At the r2SCAN+rVV10 level, LaScTe3 (Pnma) shows a mean Bader charge (La) of 1.74 e, a mean Bader charge (Sc) of 1.67 e and a mean Bader charge (Te) of -1.14 e.
According to r²SCAN, Pt₁₂Zn₃Ge (P4/mmm, No. 123) has a mean Bader charge (Pt) of -0.27 e, a mean Bader charge (Zn) of 0.81 e and a mean Bader charge (Ge) of 0.81 e.
According to r²SCAN, Cs₂In₇Bi (P4̄m2, No. 115) has a mean Bader charge (Cs) of 0.67 e, a mean Bader charge (In) of -0.13 e and a mean Bader charge (Bi) of -0.43 e.
At the r²SCAN level, AgSeF6 (Fm-3m) shows a mean Bader charge (Ag) of 1.09 e, a mean Bader charge (Se) of 2.63 e and a mean Bader charge (F) of -0.62 e.
According to r2SCAN+U, perovskite EuNiO₃ (Pnma, No. 62) has a mean Bader charge (Eu) of 2.08 e, a mean Bader charge (Ni) of 1.44 e and a mean Bader charge (O) of -1.17 e.
According to r2SCAN+rVV10, Tl2Ga2Te3 (C2/m) has a mean Bader charge (Tl) of 0.47 e, a mean Bader charge (Ga) of 0.51 e and a mean Bader charge (Te) of -0.65 e.
According to r2SCAN+rVV10, CsPd2Cl5 (Pnma) has a mean Bader charge (Cs) of 0.88 e, a mean Bader charge (Pd) of 0.66 e and a mean Bader charge (Cl) of -0.44 e.
According to r2SCAN+U, Ba3Ti2VO8 (P-3m1) has a mean Bader charge (Ba) of 1.57 e, a mean Bader charge (Ti) of 2.18 e, a mean Bader charge (V) of 1.59 e and a mean Bader charge (O) of -1.34 e.
At the r²SCAN level, La3CoAg (C2/m) shows a mean Bader charge (La) of 0.94 e, a mean Bader charge (Co) of -1.48 e and a mean Bader charge (Ag) of -1.33 e.
At the r2SCAN+rVV10 level, Tl₂PmTbS₄ (P2/m, No. 10) shows a mean Bader charge (Tl) of 0.61 e, a mean Bader charge (Pm) of 1.93 e, a mean Bader charge (Tb) of 1.94 e and a mean Bader charge (S) of -1.28 e.
According to r²SCAN, HfCoRh2 (P4/mmm) has a mean Bader charge (Hf) of 1.72 e, a mean Bader charge (Co) of 0.10 e and a mean Bader charge (Rh) of -0.91 e.
At the r²SCAN level, Y₂CrAlC (P4/mmm, No. 123) shows a mean Bader charge (Y) of 1.59 e, a mean Bader charge (Cr) of 0.32 e, a mean Bader charge (Al) of -1.47 e and a mean Bader charge (C) of -2.03 e.
According to r²SCAN, La₇Ir₃ (P6₃mc, No. 186) has a mean Bader charge (La) of 0.90 e and a mean Bader charge (Ir) of -2.10 e.
At the r2SCAN+U level, Cs3In2PuBr9 (C2/m) shows a mean Bader charge (Cs) of 0.89 e, a mean Bader charge (In) of 0.93 e, a mean Bader charge (Pu) of 1.90 e and a mean Bader charge (Br) of -0.71 e.
At the r²SCAN level, CaRh₃Ge₇ (R3̄c, No. 167) shows a mean Bader charge (Ca) of 1.41 e, a mean Bader charge (Rh) of -0.71 e and a mean Bader charge (Ge) of 0.10 e.
At the r2SCAN+rVV10 level, LaPuBr5 (P21/m) shows a mean Bader charge (La) of 1.85 e, a mean Bader charge (Pu) of 1.63 e and a mean Bader charge (Br) of -0.69 e.